DFT results

| compound | method | shortest distance across [Å] | interface dipole [eV] |
|---|---|---|---|
| P6/mmm HfB2(10-11) on I4mm BaSrTi2O6(100) [perovskite (110)] | r2SCAN+rVV10 | 1.50 | 0.62 |